Simulation summary

a free-standing (010) film of 6 cation layers cut from polar orthorhombic (Pca21) HfO2, polar axis c, 2×1 cell, bare, doped with 2 N for O and 1 O vacancy per 53 Å² cell, dopants in the second cation layer at the face with the higher vacuum level before doping by PBEsol on r²SCAN+rVV10 geometries (remark: not checked against measurements) -> energy of solution of nitrogen from NH₃, releasing H₂O 2.415 eV per N, doping-induced shift in the vacuum-level offset (high-E_vac side minus low-E_vac side, as assigned before doping) -0.31 eV